Cu(C2H5) on θ-CuAl2(101), Al/Cu termination by rev-vdW-DF2 -> shortest bond from adsorbate Cu to surface Al 2.40 Å, shortest bond from adsorbate Cu to surface Cu 2.53 Å, shortest bond from adsorbate C to surface Al 2.07 Å, Cu-C bond length within the adsorbate 2.34 Å, longest C-H bond length within the adsorbate 1.13 Å, C-C bond length within the adsorbate 1.53 Å